Computed values

Formula, Symmetry, Method, Remark, Formation energy [eV per atom]
TiHfGaAl, Pmmm, PBEsol, -, -0.4
HfGeO4, Pmn21, rev-vdW-DF2, doubtful: it includes the strain energy of another functional's geometry, -2.7
Y3ZrN4, Cmmm, r2SCAN-L, -, -1.9
Au2In2CuSb, R3m, r2SCAN, -, -0.1
TiAu2Cu, P4mm, r2SCAN, -, -0.2
Ca3ZnSn2, P4/mmm, PBEsol, -, -0.5
Sc3Ru2Zn, P4/mmm, r2SCAN, -, -0.6
MgMn2Zn4O7, R3m, SOGGA, not the ground state; doubtful: it includes the strain energy of another functional's geometry, -1.5